DFT results

Formula	Theory	Relative energy (starting structure = 0) [eV]
Si: silicon with 2 Si and 1 Sn added, structure 4344b8	PBEsol	0.10
HfO2: monoclinic HfO2 with 1 F and 2 H added, in charge state +1, structure b81dc5	r²SCAN	-0.71